DFT results

Calculations on TaMo8 (I4/mmm) ([001]–[100] shear strain: +1.5%) with GGA-PBEsol yield a density of states within about 0.2 eV of the Fermi level of 0.519 states/eV per atom, an energy relative to the unstrained cell of 1.092 meV/atom and a shear stress of 1.542 GPa.
With rev-vdW-DF2, we obtain for Rb2PdF5 (P4/mmm) a density of states within about 0.2 eV of the Fermi level of 0.069 states/eV per atom.
Calculations on ordered EuS0.25Se0.5Te0.25 (Cmmm) with r²SCAN yield a density of states within about 0.2 eV of the Fermi level of 1.364 states/eV per atom, a spin polarisation near the Fermi level of 99.43 %, a shear modulus (Hill average) of 32.70 GPa, a Young's modulus (Hill average) of 78.88 GPa, a largest spin moment on one atom of 6.882 μB and a Poisson's ratio (Hill average) of 0.206.
With r²SCAN, we obtain for Pt2Cu5Ni (I4/mmm) ((100) in-plane biaxial strain of -1%) (remark: doubtful: the average over energy may be far from the value at the Fermi level itself, and can even change the other way) a density of states within about 0.2 eV of the Fermi level of 0.681 states/eV per atom.
With r²SCAN, we obtain for B19 WIr (Pmma) a density of states within about 0.2 eV of the Fermi level of 0.594 states/eV per atom, a mean Fermi velocity of 5.677 10⁵ m/s, a Drude plasma energy (mean over directions) of 6.716 eV and a resistivity times mean free path, ρλ (mean over directions) of 7.448 10⁻¹⁶ Ω m².
With AM05, we obtain for Hf2SnSb3 (P-4m2) (under biaxial strain of +2.25% in the (100) plane, other dimensions fixed) a density of states within about 0.2 eV of the Fermi level of 0.411 states/eV per atom.
Calculations on V4MoC4 (I4/m) with LDA+SOC yield a density of states within about 0.2 eV of the Fermi level of 0.514 states/eV per atom.
With WC, we obtain for TiZnIn2 (P4/mmm) a density of states within about 0.2 eV of the Fermi level of 0.355 states/eV per atom, a Poisson's ratio (Hill average) of 0.252, a longitudinal speed of sound in a polycrystal of 4.748 km/s, a transverse speed of sound in a polycrystal of 2.734 km/s and an elastic Debye temperature of 343.1 K.
Calculations on Cu5Ge (R32) (+2.4% biaxial strain in the (0001) plane, other dimensions held) with LDA yield a density of states within about 0.2 eV of the Fermi level of 0.289 states/eV per atom, an energy relative to the unstrained cell of 14.79 meV/atom and a mean in-plane stress, positive in tension of 7.777 GPa.
With GGA-PBEsol, we obtain for Nb2WMo4 (R3m) a density of states within about 0.2 eV of the Fermi level of 0.474 states/eV per atom, a shear modulus (Hill average) of 113.9 GPa, a Young's modulus (Hill average) of 298.0 GPa, an elastic constant C11 of 402.9 GPa, an elastic constant C12 of 176.6 GPa and an elastic constant C13 of 197.8 GPa.
With rSCAN, we obtain for Si2C (I-4m2) a density of states within about 0.2 eV of the Fermi level of 0.112 states/eV per atom.
With r²SCAN, we obtain for TaMoN2 (Pmm2) a density of states within about 0.2 eV of the Fermi level of 0.372 states/eV per atom, a mean Fermi velocity of 4.588 10⁵ m/s, a Drude plasma energy (mean over directions) of 4.748 eV and a resistivity times mean free path, ρλ (mean over directions) of 11.33 10⁻¹⁶ Ω m².
With GGA-PBEsol, we obtain for NiPt5Fe2 (I4/mmm) ((001) in-plane biaxial strain of -2.4%) a density of states within about 0.2 eV of the Fermi level of 1.076 states/eV per atom, a spin polarisation near the Fermi level of -54.64 %, a largest spin moment on one atom of 3.135 μB, an energy relative to the unstrained cell of 18.48 meV/atom and a mean in-plane stress, positive in tension of -9.467 GPa.
Calculations on BaWAs3 (C2/m) (external pressure of 3 GPa) with GGA-PBEsol yield a density of states within about 0.2 eV of the Fermi level of 0.378 states/eV per atom.
Calculations on Ga2SbN2As (P3m1) with SOGGA yield a density of states within about 0.2 eV of the Fermi level of 0.150 states/eV per atom.
With GGA-PBEsol, we obtain for La2Rh2Ag (P2/m) ((001) in-plane biaxial strain of +2.4%) (remark: doubtful: it relaxed to a cell whose proportions differ from the given one's by over 8%) a density of states within about 0.2 eV of the Fermi level of 0.698 states/eV per atom, an energy relative to the unstrained cell of 10.82 meV/atom and a mean in-plane stress, positive in tension of 3.005 GPa.